Calculations on Ni$_3$FeS$_4$ (No. 121) with HSE06 yield a DOS within ~0.2 eV of E$_F$ of 0.626 states/eV per atom.
With PBEsol, we obtain for AgZnTe$_2$ (No. 122) (+1.5% strain applied along the [110] axis) a DOS within ~0.2 eV of E$_F$ of 0.625 states/eV per atom, an E$_{strained}$ − E$_{unstrained}$ of 0.438 meV atom⁻¹ and a uniaxial normal stress (compression negative) of 0.419 GPa.
Calculations on LaAgIn$_5$ (No. 123) with HSE06 yield a DOS within ~0.2 eV of E$_F$ of 0.344 states/eV per atom, a G$_{Hill}$ of 22.45 GPa, a VRH Young's modulus of 59.06 GPa, a second-order elastic constant C$_{11}$ of 92.95 GPa, a second-order elastic constant C$_{12}$ of 22.66 GPa and a second-order elastic constant C$_{13}$ of 40.06 GPa.
With optB88-vdW, we obtain for HfCuGa$_2$ (No. 63) (at p = 2 GPa) a DOS within ~0.2 eV of E$_F$ of 0.456 states/eV per atom.
Calculations on Pt7Pd (Fm-3m) (at 3 GPa) with HSE06 yield a DOS within ~0.2 eV of E$_F$ of 0.981 states/eV per atom.
Calculations on Co$_5$CuAl$_4$ (No. 123) with r2SCAN yield a DOS within ~0.2 eV of E$_F$ of 0.589 states/eV per atom, a spin polarization P close to the Fermi level of -54.65 %, a G$_{Hill}$ of 68.95 GPa, a VRH Young's modulus of 179.8 GPa, a second-order elastic constant C$_{11}$ of 162.7 GPa and a second-order elastic constant C$_{12}$ of 146.8 GPa.
Calculations on Co$_2$Ag (No. 139) with HSE06 yield a DOS within ~0.2 eV of E$_F$ of 0.355 states/eV per atom, a spin polarization P close to the Fermi level of -41.89 % and a max. atomic spin moment m$_s$ of 2.026 μ_B.
With HSEsol, we obtain for Ti$_6$Sn$_2$As (No. 189) a DOS within ~0.2 eV of E$_F$ of 0.334 states/eV per atom.
With HSE12, we obtain for SrCuZnGe$_2$ (No. 119) a DOS within ~0.2 eV of E$_F$ of 0.166 states/eV per atom, a G$_{Hill}$ of 51.42 GPa, a VRH Young's modulus of 123.6 GPa, a second-order elastic constant C$_{11}$ of 138.7 GPa, a second-order elastic constant C$_{12}$ of 25.72 GPa and a second-order elastic constant C$_{13}$ of 39.56 GPa.
With r2SCAN, we obtain for La5Ag4Sn (P4/mmm) (+1.12% shear strain between [110] and [001]) a DOS within ~0.2 eV of E$_F$ of 0.895 states/eV per atom, an E$_{strained}$ − E$_{unstrained}$ of 0.214 meV atom⁻¹ and a shearing stress of 0.223 GPa.
Calculations on LiMnAu$_2$ (No. 225) with WC yield a DOS within ~0.2 eV of E$_F$ of 0.470 states/eV per atom, a mean Fermi velocity ⟨v$_F$⟩ of 7.431 10⁵ m/s, a spin polarization P close to the Fermi level of -33.30 % and a max. atomic spin moment m$_s$ of 3.744 μ_B.
Calculations on InGa3N2As2 (Cmm2) with LDA yield a DOS within ~0.2 eV of E$_F$ of 0.172 states/eV per atom.
With SG4, we obtain for MoIr$_3$Al$_2$ (No. 123) a DOS within ~0.2 eV of E$_F$ of 0.277 states/eV per atom, a G$_{Hill}$ of 159.9 GPa, a VRH Young's modulus of 403.0 GPa, a second-order elastic constant C$_{11}$ of 518.6 GPa, a second-order elastic constant C$_{12}$ of 139.4 GPa and a second-order elastic constant C$_{13}$ of 204.8 GPa.
With HSE06, we obtain for Fe4ZnGa3 (R-3m) (-2.4% uniaxial strain along [1-100]) a DOS within ~0.2 eV of E$_F$ of 0.243 states/eV per atom, a spin polarization P close to the Fermi level of -24.41 % and a max. atomic spin moment m$_s$ of 2.670 μ_B.
With LDA, we obtain for Ca$_5$Sc$_3$ (No. 65) a DOS within ~0.2 eV of E$_F$ of 1.960 states/eV per atom.
With HSE06, we obtain for Lu$_2$PN$_2$ (No. 139) a DOS within ~0.2 eV of E$_F$ of 0.325 states/eV per atom.
Calculations on CaBi2NbO6 (R3) with MVS yield a DOS within ~0.2 eV of E$_F$ of 0.207 states/eV per atom.
Calculations on Rh$_3$Au (No. 221) with r2SCAN yield a DOS within ~0.2 eV of E$_F$ of 1.983 states/eV per atom, a mean Fermi velocity ⟨v$_F$⟩ of 2.895 10⁵ m/s, a G$_{Hill}$ of 87.10 GPa, a VRH Young's modulus of 233.2 GPa, a second-order elastic constant C$_{11}$ of 319.8 GPa and a second-order elastic constant C$_{12}$ of 201.6 GPa.
Calculations on Ba2Ni4Sn3Bi (P-4m2) with HISS yield a DOS within ~0.2 eV of E$_F$ of 0.323 states/eV per atom.
Calculations on NbV$_2$As (No. 63) (using the NbV$_2$P cell parameters) with MS1 yield a DOS within ~0.2 eV of E$_F$ of 0.549 states/eV per atom.
With PBEsol, we obtain for MnNi2Al4 (R-3m) a DOS within ~0.2 eV of E$_F$ of 0.645 states/eV per atom, a spin polarization P close to the Fermi level of -65.42 %, a max. atomic spin moment m$_s$ of 1.852 μ_B, a magnetocrystalline anisotropy per atom (positive favours an easy axis over an easy plane) of -0.023 meV atom⁻¹, a K$_u$ of -0.278 MJ/m³ and a M$_{orb}$ for the most magnetic atomic species of 0.031 μ_B.
With r2SCAN, we obtain for BaSb (P63/mmc) a DOS within ~0.2 eV of E$_F$ of 1.264 states/eV per atom, a mean Fermi velocity ⟨v$_F$⟩ of 3.096 10⁵ m/s and an energy relative to the P-62m phase of 373.6 meV atom⁻¹.
With r2SCAN, we obtain for Au$_5$Ag$_4$Bi (No. 156) a DOS within ~0.2 eV of E$_F$ of 0.278 states/eV per atom.
With HSE06, we obtain for TiPtSe2Te2 (P-3m1) a DOS within ~0.2 eV of E$_F$ of 0.152 states/eV per atom.